We ran GGA-PBE on neutral interstitial H in InAlO3 [No. 161] (40-atom cell) and found that its maximum host-atom displacement Δr_max is 0.154 angstrom. When the (100) facet of GeSc2Se2Te2 [No. 44] (8.4 Å film) is calculated with GGA-PBE, the calculated E_g is 0.56 eV. We ran GGA-PBE on neutral interstitial N in In3NAsSb [No. 156] (24-atom cell) and found that its maximum host-atom displacement Δr_max is 0.926 angstrom. We ran PBEsol0 on magnesium metavanadate [No. 12] and found that its calculated largest spacing between adjacent energy levels near the Fermi level is 4.741 eV and its calculated electronic gap between occupied and empty levels is 4.741 eV. When the (110) facet of zinc-blende SiGe (5.9 Å film, hydrogen-capped) is calculated with GGA-PBEsol, the distance between the slab's top and bottom atomic planes, not counting H is 3.878 angstrom and the smallest separation between two non-hydrogen atoms is 2.390 angstrom. When the (110) facet of Ge7Si [No. 12] (13.0 Å film, hydrogen-capped) is calculated with MACE-MPA-0 (machine-learned potential), the surface energy referenced to the bulk and molecular H2 is 0.267 J/m². We ran MACE-MPA-0 (machine-learned potential) on Li2AuAlAs2 [No. 160] and found that its G_H is 21.21 GPa, its E_Hill is 56.44 GPa, its second-order elastic constant C11 is 90.07 GPa, its second-order elastic constant C12 is 42.78 GPa, its second-order elastic constant C13 is 39.06 GPa and its second-order elastic constant C33 is 79.75 GPa. We ran r²SCAN+rVV10 on a neutral Pb vacancy in PbSnSSe [Pmm2] (32-atom cell) and found that its calculated electronic gap between occupied and empty levels is 0.000 eV. When Ga3P2As [P1] is calculated with GGA-PBEsol, the calculated largest spacing between adjacent energy levels near the Fermi level is 0.963 eV and the calculated electronic gap between occupied and empty levels is 0.963 eV. When HfTi2N3 [No. 164] is calculated with PET-MAD-S 1.6 (machine-learned potential), the formation energy is -1.96 eV atom⁻¹. We ran GGA-PBE on the (0001) facet of Mo3Sn [No. 194] (9.3 Å film) (remark: doubtful: it includes the strain energy of another functional's geometry) and found that its surface energy γ is 1.30 J/m². We ran PET-OMat-S (machine-learned potential) on the (100) facet of RuNiSi4 [No. 12] (18.6 Å film) and found that its surface energy γ is 1.23 J/m². We ran GGA-PBEsol on the (100) surface of Ti2PtPdSi2 [Pmn21] (7.6 Å film) (remark: doubtful: it includes the strain energy of another functional's geometry) and found that its surface energy γ is 2.61 J/m². When a (010) surface slab of CoFe (about 10 Å thick ({110} on the underlying cubic axes), with Ru for the outermost Fe) is calculated with optB88-vdW, the electron work function is 5.32 eV. We ran SCAN on the neutral Nb vacancy in TiNbB4 [No. 164] (54-atom cell, from the pure elements) (remark: doubtful: it includes the strain energy of another functional's geometry) and found that its formation energy E_f is 2.06 eV. When L12 AuPd3 [No. 221] is calculated with GGA-PBEsol, the formation energy is -0.05 eV atom⁻¹.